DFT results

- theta-Al<sub>2</sub>O<sub>3</sub> [C2/m], Mo diffusing interstitially, path: the lowest for long-range travel along one line, charge +2: hybrid DFT (HSE06) (remark: a rival form or path lies close; not checked against measurements) migration volume (positive if pressure raises the barrier) 2.8 Å³